Computed values

monoclinic ZrO2 (P21/c), Cl on O's site, on the O site with 3 Zr neighbours at a mean 2.09 Å, net spin 1 μB at charge 0 and 0 μB at charge -1 by r2SCAN (remark: one charge would lose its carrier to a band; this method missed its lab check) => acceptor ionization energy (0/−) 4.21 eV, E_CBM - E(0/−) -0.06 eV